DFT results

compound & space group & case & functional & mean density of states in a window of roughly ±0.4 eV centred on E$_{F}$ [states/eV per atom] \\
\hline
La3InO & R-3m & Ge substituting for In, 1 in 7 & DFT-HSE06 & 0.563 \\
LaCuO3 & R-3c & - & HSEsol & 0.181 \\
MgCuO₂ & #67 & substitutional lithium impurity at the copper site (LiCu), 1 of 8 replaced & vdW-DF-cx & 0.249 \\
SrZr$_{2}$Pt$_{2}$ & I4/mmm & - & optB88-vdW & 0.575 \\